Task: estimate the r²SCAN result for Pd<sub>3</sub>PtSe<sub>4</sub> (space group P4<sub>2</sub>/m).
Answer: bulk resistivity times mean free path along the axis where the product is largest 698 ×10⁻¹⁶ Ω m²

Task: estimate the r2SCAN+U result for YMnAlO<sub>5</sub> (space group Pbam).
Answer: E_above_hull 0.0 meV per atom and calculated density 4.95 g/cm3